Simulation summary

ZnCrN$_{2}$ (I$\bar{4}$2d) | DFT-r2SCAN | average volume per atom 11 Å^3/atom
Ti$_{10}$CSb$_{6}$ (P$\bar{3}$1m) | DFT-r2SCAN | average volume per atom 18 Å^3/atom
Tl$_{3}$Pr$_{2}$NdTe$_{6}$ (C2/m) | r2SCAN+rVV10 | average volume per atom 36 Å^3/atom
La$_{2}$Ni$_{2}$SbP (P$\bar{6}$m2) | DFT-r2SCAN | average volume per atom 22 Å^3/atom